First-principles data

[r2SCAN meta-GGA] clean In0.5Ga0.5As(110), recoil ejection of As from the surface, kick 25° from the outward normal at a random open azimuth to the As atom, which has 2 As-In and 1 As-Ga bonds to the surface and is outermost, 1.46 nm² cell at 0 K: mean length of its As-In bonds to the surface (before the kick) = 2.63 Å, length of its As-Ga bond to the surface (before the kick) = 2.43 Å, Bader charge of the kicked As (before the kick) = -0.64 e, mean Bader charge of the Ga bonded to it (before the kick) = 0.64 e, mean Bader charge of the In bonded to it (before the kick) = 0.74 e